First-principles data

When cubic intermetallic VZn3 (Pm-3m) (at 2 GPa) is calculated with PBEsol, the near-Fermi-level density of states (DOS, window half-width ≈ 0.2 eV) is 0.470 states/eV per atom, the avg. Fermi velocity vF is 3.760 10⁵ m/s, the shear modulus (VRH average) is 78.63 GPa, the VRH Young's modulus is 199.6 GPa, the c11 is 213.6 GPa and the c12 is 109.7 GPa.